Simulation summary

## non-crystalline InGaZnO4 formed by cooling at 270 kelvin per picosecond, Ga atom (bonded to 5 O; 2.58 Å from the defect) at interstitial H (charge -1; as a hydroxyl; nearest metals Ga at 2.2 Å, Ga at 2.3 Å, Ga at 2.6 Å, Zn at 2.7 Å and Ga at 2.8 Å)
r2SCAN results
remark: not checked against measurements; a learned potential made the glass; metals trap two of the electrons, and in HSE06 such forms are almost never as stable as charge +1; includes a lasting rearrangement of the glass; without the cell's charged background, about 0.2 eV higher per unit of positive charge; with the core hole its sign may differ
initial-state Ga 1s binding-energy shift (relative to its element's mean in the defect-free film): 0.34 eV
initial-state Ga 1s binding-energy shift (relative to the same atom without the defect): 0.17 eV

## the gas-phase ion-pair formation e⁻ + GeEtCl → GeEt⁺ + Cl⁻ + e⁻
ωB97M-V//ωB97X-D3(BJ) results
remark: not checked against measurements
thermochemical threshold energy at 0 K: 7.34 eV

## Ru (0001), bare, tetrakis(dimethylamido)hafnium adsorbed on a full inhibitor layer of isopropanol (bound by iPrOH → C3H7O* + ½ H2; 3.8 per nm²), less one molecule per cell,, lateral cell area: 1.57 nm²
r²SCAN+rVV10 results
remark: it binds more strongly between the inhibitors; the inhibitors move aside, over an unknown barrier
shortest distance from the molecule's N to the surface's Ru: 2.21 Å
shortest distance from the molecule's Hf to the surface's Ru: 2.96 Å
height of the precursor's Hf above the undisturbed layer's top heavy atom: -0.9 Å
net Bader charge of the adsorbed molecule: 0.03 e

## Pd3Bi2S2 [I213, cubic], cell and coordinates from the r²SCAN meta-GGA
HSE06 + Boltzmann transport with a constant mean free path results
remark: not checked against measurements
transverse orbital magnetoresistance Δρ/ρ (averaged over three axes, with field times mean free path at 100 T nm): 0.92 %
transverse orbital magnetoresistance Δρ/ρ (averaged over three axes, with field times mean free path at 1000 T nm): 41 %
longitudinal orbital magnetoresistance Δρ/ρ (averaged over three axes, with field times mean free path at 100 T nm): 0.54 %
longitudinal orbital magnetoresistance Δρ/ρ (averaged over three axes, with field times mean free path at 1000 T nm): 20 %

## methylated a-SiO2 (SiOCH model) with 2.8 Si-CH3 and 1.4 OH per nm², bis(acetylacetonato)dicarbonylruthenium adsorbed on a full inhibitor layer of bis(dimethylamino)dimethylsilane (bound by SiMe2(NMe2)2 + H* → SiC4H12N* + C2H7N; 0.7 per nm²), lateral cell area: 1.45 nm²
transition-state theory on HSE06-D3(BJ)//r²SCAN+rVV10 results
remark: not checked against measurements; one patch of a glass that a learned potential made; the slab may have a lower form; with estimated vibrations
Arrhenius activation energy of molecular desorption (250 °C): 0.79 eV
log10 of the rate constant of molecular desorption in s⁻¹ (150 °C): 9.3
log10 of the rate constant of molecular desorption in s⁻¹ (250 °C): 11.1
log10 of the rate constant of molecular desorption in s⁻¹ (350 °C): 12.3

## Zn and Ge co-doped wurtzite AlN (4.17% and 4.17% of cation sites, respectively), fully relaxed, single Al44Zn2Ge2N48 SQS
r²SCAN+rVV10 results
longitudinal sound speed along c at open circuit: 10.77 km/s

## wurtzite Al0.75Sc0.25N with Ga on 16.7% of the cation sites, (0001) film at +1% biaxial strain, one quasi-random Al28Sc12Ga8N48 cell, uniform polarization reversal through the layered hexagonal structure
PBEsol results
spontaneous polarization (half the charge switched along c): 112.3 μC/cm²

## a 2-atom Zn cluster on monolayer WSe2, unreacted with the surface
rev-vdW-DF2 results
remark: the same calculation in r2SCAN+rVV10 missed its lab check
energy of the heaped or upright form less the flat-lying form: 0.17 eV

## one K atom on free-standing graphene with a divacancy
r²SCAN+rVV10 results
remark: not checked against measurements
barrier to pass through the sheet from where it lands: 6.88 eV

## non-crystalline SiC hydrogenated to 42 at.% H (cell formula Si40C44H60), reaction Si-C + H2O → Si-OH + H-C of one molecule with one Si-C bond, at one typical 1.88 Å bond of the attacked SiC4 unit, leaving-group C attached to 2 H and 2 Si, its other bonds at 107°, 108° and 111° to this one
transition-state theory on r²SCAN+rVV10 results
remark: not checked against measurements; the glass is a bond-switching model; no tunnelling or back reaction
log10 of the prefactor in s⁻¹ (including the zero-point term, 900 °C): 11.6

## N_O in amorphous In-Ga-Zn-O (In:Ga:Zn = 10:1:1), on O site, pre-defect bond distances to Ga/Zn/In = 1.83/1.94/2.13 Å
HSE06 results
remark: a learned potential made the glass; not checked against measurements, and a related check on crystals missed; one site in one model; may include the glass's own relaxation
transition level above valence band (+1/-1): 1.96 eV

## Ge–Si bond cleavage in Ge(SiH3)(OH)2-SiH3 (a cluster model of SiGe) by F⁻ in aqueous solution, microsolvated by 4 extra waters, 1 mol/L etchant, associative route
PBE0-D3(BJ)/SMD//B3LYP-D4 results
remark: this method missed its lab check; ωB97M-V's barriers for Ge and SiGe are far above those from measured etch rates
Gibbs energy barrier at 25 °C (largest rise from the reactants or any minimum reached first): 127.7 kJ/mol
log10 of the Eyring rate per bond in s⁻¹ (25 °C, 1 mol/L of etchant): -9.6

## stack of La-doped HfO2/SiO2 on Si(001), interface 1, the upper (001) face of Si against SiO2
HSE06 results
remark: one small model of the interface; this method missed its lab check
valence band offset (VBM of Si less that of amorphous SiO2): 3.92 eV
conduction band offset (CBM of amorphous SiO2 less that of Si): 2.42 eV

## initially bare TiN(100), then modified (added F: 16.8 per nm²), recoil ejection of F from the surface, kick along the outward normal to the F atom, which has 1 F-Ti bond to the surface and is outermost, 0.71 nm² cell at 0 K
r²SCAN molecular dynamics results
remark: not checked against measurements; the fragment may still share charge with the slab where its flight was stopped
outward kinetic energy left to the F once it has escaped (estimated after a recoil of 6.123 eV): 0.41 eV

## the reaction SiCl4* → SiCl3* + Cl* on Si-terminated tetragonal MoSi2(112) precovered with 7.3 N per nm², 1.24 nm² cell
harmonic transition-state theory on rev-vdW-DF2 results
remark: this method missed its lab check on clean surfaces' barriers; the layer has a lower arrangement that the search missed; the surface itself rearranges; may include a further rebuilding of the surface
log10 of the reaction probability per collision from the gas (300 °C, if the layer doesn't block it): -5.6

## monoclinic hafnium dioxide, Ir interstitial (Ir_i), net spin moment: 1 μB for charge +2, 0 μB for charge +1
HSE06 results
remark: such values missed their lab check
relaxation energy (charge +2, from the geometry of charge +1): 0.92 eV
Huang Rhys factor (charge +2, from the geometry of charge +1): 26
effective phonon energy (charge +2, along the +2/+1 configuration coordinate): 29 meV
relaxation energy (charge +1, from the geometry of charge +2): 0.99 eV
Huang Rhys factor (charge +1, from the geometry of charge +2): 27
effective phonon energy (charge +1, along the +2/+1 configuration coordinate): 31 meV